Simulation summary

GGA-PBEsol gives hafnium tin oxide (Hf3SnO8) (I-42m, #121) (+2.4% (001) biaxial strain) (remark: without LO-TO splitting) an ω_max(Γ) of 664 1/cm. HSEsol predicts that the Ca-Ni-Pd compound Ca2NiPd (Fm-3m, #225) (remark: doubtful: a missing or small moment may come from starting with too little spin, or none; without LO-TO splitting) has an ω_max(Γ) of 223 1/cm. LDA predicts that zinc indium selenide (ZnIn2Se4) (P-42m, #111) (+2% (001) biaxial strain) (remark: without LO-TO splitting) has an ω_max(Γ) of 229 1/cm. rVV10 predicts that H2OSn2 (C2/m, #12) (constrained to the Sn2OF2 lattice) (remark: without LO-TO splitting) has an ω_max(Γ) of 1212 1/cm. EAM (force field) predicts that Ta5Fe (P4/mmm) (remark: without LO-TO splitting) has an ω_max(Γ) of 198 1/cm. PET-OMat-S+D3(BJ) (machine-learned potential) predicts that rubidium tin antimonide (RbSnSb) (R3m, #160) (remark: without LO-TO splitting) has an ω_max(Γ) of 172 1/cm. HSE06+D3 gives trigonal Se (P3121, #152) (-0.75% (10-10) biaxial strain) (remark: without LO-TO splitting) an ω_max(Γ) of 266 1/cm. Experimentally, unstrained Se (trigonal, P3121) has a highest zone-centre phonon of 237 cm⁻¹ (A1 Raman). r²SCAN gives scandium aluminum nitride (ScAlN2) (R-3m, #166) (-1.6% uniaxial deformation along [11-20]) (remark: without LO-TO splitting) an ω_max(Γ) of 710 1/cm. r²SCAN predicts that potassium aluminum fluoride (K2AlF6) (P-3m1, #164) (remark: without LO-TO splitting) has an ω_max(Γ) of 584 1/cm. r²SCAN gives AlBO4Zn (I-4, #82) (-1.6% (001) biaxial strain) (remark: without LO-TO splitting) an ω_max(Γ) of 939 1/cm. r²SCAN predicts that ClI2Li3 (Imm2, #44) (-1.5% (001) biaxial strain) (remark: without LO-TO splitting) has an ω_max(Γ) of 362 1/cm. GGA-PBEsol predicts that rubidium tin hydride (RbSnH2) (C2, #5) (remark: without LO-TO splitting) has an ω_max(Γ) of 1541 1/cm. GGA-PBEsol gives AsAuTe4 (C2/m, #12) (1.5 GPa) (remark: without LO-TO splitting) an ω_max(Γ) of 164 1/cm. GGA-PBEsol gives Ga4InP2Sb3 (R3m, #160) (constrained to the InGa4P2As3 lattice) (remark: without LO-TO splitting) an ω_max(Γ) of 408 1/cm. GGA-PBEsol predicts that La4N2S3 (C2/c, #15) (-1.5% uniaxial deformation along [010]) (remark: without LO-TO splitting) has an ω_max(Γ) of 539 1/cm. r²SCAN predicts that SrLaAg2Si2 (P-3m1) (remark: without LO-TO splitting) has an ω_max(Γ) of 269 1/cm. GGA-PBEsol predicts that CdPb4STe4 (R-3m, #166) (remark: without LO-TO splitting) has an ω_max(Γ) of 186 1/cm. LDA predicts that rubidium gold fluoride (RbAuF6) (R-3m, #166) (remark: without LO-TO splitting) has an ω_max(Γ) of 632 1/cm. MACE-MPA-0 (machine-learned potential) gives Gd3ScO (Pm-3m) (+1.2% biaxial strain in the (001) plane) (remark: not the ground state; without LO-TO splitting) an ω_max(Γ) of 324 1/cm. r²SCAN predicts that the Cu-Al compound Cu4Al3 (Immm, #71) (remark: without LO-TO splitting) has an ω_max(Γ) of 365 1/cm. PET-OMat-S (machine-learned potential) predicts that the Ba-Au-Ga compound BaAu2Ga2 (I4/mmm, #139) (+0.75% uniaxial deformation along [001]) (remark: without LO-TO splitting) has an ω_max(Γ) of 147 1/cm. MACE-MPA-0 (machine-learned potential) predicts that GeS5Sn4 (R-3m, #166) (remark: without LO-TO splitting) has an ω_max(Γ) of 237 1/cm. PET-MAD-S 1.6 (machine-learned potential) predicts that the Sr-Mg-Sn compound SrMg2Sn2 (I4/mmm, #139) (remark: without LO-TO splitting) has an ω_max(Γ) of 301 1/cm. PET-OMat-S (machine-learned potential) gives MgHfPtZn (F-43m) (remark: without LO-TO splitting) an ω_max(Γ) of 259 1/cm.